DFT results

[r²SCAN+rVV10] (OH + H)/Ge(100)-(2×1) (one pair per dimer, all OH on one side of the row), In atom (in C2H6In; bonded to 2 C, and to 2 O of the surface) of reacted InMe3 (split into C2H6In (on O) and CH3 (on Ge)), surface concentration Γ = 0.78 nm⁻² (remark: other products may be lower): In–C bond length = 2.14 angstrom, distance from In to the nearest surface O atom = 2.15 angstrom, maximum bond length r_max(In–O_surf) = 2.29 angstrom, height above the topmost non-hydrogen atom of the adsorbate-free surface = 1.0 angstrom
[r²SCAN+rVV10] uncovered (0001) face of cobalt, In atom (in C2H6In; bonded to 2 C, and to 2 Co of the surface) of the adsorbed product of the step InMe3 → InMe2* + Me*, surface concentration Γ = 1.19 nm⁻² (remark: the product may have lower forms): In–C bond length = 2.18 angstrom, distance from In to the nearest surface Co atom = 2.64 angstrom, maximum bond length r_max(In–Co_surf) = 2.66 angstrom, height above the topmost non-hydrogen atom of the adsorbate-free surface = 2.3 angstrom